DFT results

At the r²SCAN level, an O atom (bonded to 2 In and 2 Zn; 3.11 Å from the defect) at an O vacancy holding two H (charge 0; as two H on metals; the missing O was bonded to 3 In and 1 Zn; nearest metals Zn at 1.9 Å, In at 2.2 Å, In at 2.2 Å, In at 2.3 Å and Zn at 3.0 Å) in amorphous InGaZnO₄ (remark: such values missed their lab check; a learned potential made the glass; the sign means little, as η is near 1) shows a ¹⁷O quadrupolar coupling constant C_Q of -1.80 MHz and a quadrupolar asymmetry parameter η_Q of 0.93.